Computed values

| Formula | System | Theory | Result |
|---|---|---|---|
| gaseous InCl(OEt) | name: chloro(ethoxo)indium | ωB97M-V//ωB97X-D3(BJ) | In 5s share of the extra electron's orbital in the relaxed anion 45 %; In 5p share of the extra electron's orbital in the relaxed anion 19 %; O 2p share of the extra electron's orbital in the relaxed anion 15 %; Cl 3p share of the extra electron's orbital in the relaxed anion 13 %; root-mean-square radius of the extra electron's orbital in the relaxed anion 2.1 Å |
| gaseous InCl2(AsH3) | name: (arsine)dichloroindium | ωB97M-V//ωB97X-D3(BJ) | In 5s share of the extra electron's orbital in the relaxed anion 46 %; Cl 3p share of the extra electron's orbital in the relaxed anion 34 %; In 5p share of the extra electron's orbital in the relaxed anion 14 %; share of the extra electron's orbital in the relaxed anion that lies outside the free atoms' occupied shells 4 %; root-mean-square radius of the extra electron's orbital in the relaxed anion 2.2 Å |
| gaseous InCl2Br | name: bromodichloroindium | ωB97M-V//ωB97X-D3(BJ) | In 5s share of the extra electron's orbital in the relaxed anion 39 %; Cl 3p share of the extra electron's orbital in the relaxed anion 21 %; In 5p share of the extra electron's orbital in the relaxed anion 20 %; Br 4p share of the extra electron's orbital in the relaxed anion 13 %; share of the extra electron's orbital in the relaxed anion that lies outside the free atoms' occupied shells 6 %; root-mean-square radius of the extra electron's orbital in the relaxed anion 2.2 Å |
| gaseous InMe(NMe2) | name: (dimethylamido)(methyl)indium | ωB97M-V//ωB97X-D3(BJ) | In 5s share of the extra electron's orbital in the relaxed anion 35 %; In 5p share of the extra electron's orbital in the relaxed anion 32 %; C 2p share of the extra electron's orbital in the relaxed anion 19 %; share of the extra electron's orbital in the relaxed anion that lies outside the free atoms' occupied shells 5 %; root-mean-square radius of the extra electron's orbital in the relaxed anion 2.2 Å |
| gaseous InCl2(NMe3) | name: dichloro(trimethylamine)indium | ωB97M-V//ωB97X-D3(BJ) | In 5s share of the extra electron's orbital in the relaxed anion 46 %; Cl 3p share of the extra electron's orbital in the relaxed anion 29 %; In 5p share of the extra electron's orbital in the relaxed anion 16 %; root-mean-square radius of the extra electron's orbital in the relaxed anion 2.2 Å |
| gaseous InMe(OEt) | name: ethoxo(methyl)indium | ωB97M-V//ωB97X-D3(BJ) | In 5s share of the extra electron's orbital in the relaxed anion 34 %; In 5p share of the extra electron's orbital in the relaxed anion 30 %; C 2p share of the extra electron's orbital in the relaxed anion 23 %; share of the extra electron's orbital in the relaxed anion that lies outside the free atoms' occupied shells 4 %; root-mean-square radius of the extra electron's orbital in the relaxed anion 2.2 Å |
| gaseous InCl(NH2)2 | name: diamidochloroindium | ωB97M-V//ωB97X-D3(BJ) | In 5s share of the extra electron's orbital in the relaxed anion 33 %; In 5p share of the extra electron's orbital in the relaxed anion 27 %; N 2p share of the extra electron's orbital in the relaxed anion 20 %; Cl 3p share of the extra electron's orbital in the relaxed anion 7 %; share of the extra electron's orbital in the relaxed anion that lies outside the free atoms' occupied shells 9 %; root-mean-square radius of the extra electron's orbital in the relaxed anion 2.1 Å |
| gaseous InCl2(OSiMe3) | name: dichloro(trimethylsiloxo)indium | ωB97M-V//ωB97X-D3(BJ) | In 5s share of the extra electron's orbital in the relaxed anion 39 %; In 5p share of the extra electron's orbital in the relaxed anion 26 %; Cl 3p share of the extra electron's orbital in the relaxed anion 22 %; O 2p share of the extra electron's orbital in the relaxed anion 5 %; share of the extra electron's orbital in the relaxed anion that lies outside the free atoms' occupied shells 6 %; root-mean-square radius of the extra electron's orbital in the relaxed anion 2.1 Å |